Simulation summary

* CsK3Cl4 in Cmmm: r2SCAN+D4 CBM effective mass 0.44 m0
* RaAs2O6 in P-31m: r2SCAN CBM effective mass 0.41 m0
* In$_{3}$GaTeS$_{3}$ in Pm: PBEsol CBM effective mass 0.37 m0
* SnHg2TeSSe in P21: PBEsol CBM effective mass 0.36 m0
* ZnIn2SnN4 in I-4: HSE06 CBM effective mass 0.08 m0
* K$_{2}$RhO$_{2}$F in P-3m1: PBEsol (remark: doubtful) CBM effective mass 4.31 m0
* InAl$_{2}$S$_{3}$ in C2/m: rVV10 CBM effective mass 0.36 m0
* Ca$_{2}$AgAlS$_{4}$ in I-42m: v2-sregTM CBM effective mass 0.29 m0
* SnPt$_{2}$S$_{2}$Se$_{4}$ in C2: r2SCAN+rVV10 (remark: doubtful) CBM effective mass 0.70 m0
* Mg$_{2}$Be$_{3}$S$_{4}$Se in Imm2: MS1 CBM effective mass 0.44 m0
* Pb$_{7}$S$_{5}$Se$_{2}$ in R3m: r2SCAN CBM effective mass 0.65 m0
* NaCdP in P63/mmc: vdW-DF3-opt1 (remark: doubtful: the gap is so narrow that the bands may be inverted) CBM effective mass 0.03 m0
* Ge3Se5O in P1: PBEsol CBM effective mass 0.62 m0
* AgPbBr$_{3}$ in Pm: r2SCAN+rVV10 (remark: doubtful) CBM effective mass 0.35 m0
* NaCa$_{4}$B$_{3}$N$_{6}$ in Im-3m: PBEsol CBM effective mass 0.40 m0
* SrOBr in C2/m: r2SCAN+D3(BJ) (remark: doubtful) CBM effective mass 1.72 m0